Computed values

PBE predicts that V4P2O (P-6m2) has a volume of 13.2 Å³/atom.
PBE gives Zr3Ge3N8 (R3) a lattice constant a of 10.09 Å, a lattice constant c of 6.556 Å, a density of 5.199 g/cm³, a mean distance to the nearest neighbour of 1.918 Å, a shortest distance from N to its first shell of neighbours of 1.856 Å and a longest distance from N to its first shell of neighbours of 2.094 Å.